compound & symmetry & case & functional & remark & net μ_spin per cell [Bohr magnetons] & maximum local spin moment [Bohr magnetons] \\
\hline
MoSSe & P3m1 & Br substituting for Se (site 3 of 4), 8.33% Br & DFT-PBE & doubtful & 0.004 & 0.001 \\